Q: What does DFT-LDA give for InAlO<sub>3</sub> [P6<sub>3</sub>/mmc]?
A: The hole effective mass m<sub>h</sub>* harmonically averaged over directions is 1.440 m₀.

Q: What does PBE0 give for WSe<sub>3</sub> [P4/ncc]?
A: The theoretical smallest direct gap is 1.444 eV.